First-principles data

methylated amorphous SiO2 with 2.8 Si-CH3/nm² and 1.4 OH/nm² (model of SiOCH), 1,2,4-triazole adsorbed, 1.45 nm² slab cell, gas phase at 10 Pa / transition-state theory on rev-vdW-DF2//r2SCAN+rVV10 (remark: not checked against measurements; one patch of a glass that a learned potential made; the slab may have a lower form) / log10 of the equilibrium fractional coverage by the intact molecule, ignoring reactions (250 °C) -4.6
NH2/NH-terminated amorphous Si3N4 (4.3 NH2/nm², 4.3 NH/nm²), HfCl4 adsorbed on a full inhibitor layer of butylamine (bound by BuNH2 → C4H11N*; 1.7 per nm²), 1.16 nm² slab cell, gas phase at 10 Pa / transition-state theory on HSE06-D3(BJ)//r2SCAN+rVV10 (remark: not checked against measurements; one patch of a glass that a learned potential made; the slab has a lower form; with estimated vibrations) / log10 of the equilibrium fractional coverage by the intact molecule, ignoring reactions (250 °C) 0.0
clean TiN(100), tetrakis(dimethylamido)hafnium adsorbed on a full inhibitor layer of acetic acid (bound by AcOH → C2H3O2* + ½ H2; 5.6 per nm²), 1.78 nm² slab cell, gas phase at 10 Pa / transition-state theory on optB88-vdW//r2SCAN+rVV10 (remark: not checked against measurements; its electronic state is in doubt; with estimated vibrations) / log10 of the equilibrium fractional coverage by the intact molecule, ignoring reactions (250 °C) -9.2
bare Ru(0001) slab, tris(tert-butoxy)(hydroxy)silane adsorbed, 1.01 nm² slab cell, gas phase at 10 Pa / transition-state theory on rev-vdW-DF2//r2SCAN+rVV10 (remark: this method missed its lab check on desorption; crowded by its periodic images) / log10 of the equilibrium fractional coverage by the intact molecule, ignoring reactions (250 °C) -1.1